Calculated properties

[r2SCAN meta-GGA] near-interface Ge dangling bond (back-bonds to 2 Ge, 1 O) with its Ge replaced by As, GeO2 on Ge(001), 0.8 Å into the Ge from interface 1 (remark: one site in one model; shallow levels aren't counted): stable charge across the gap of Ge = 0.00 e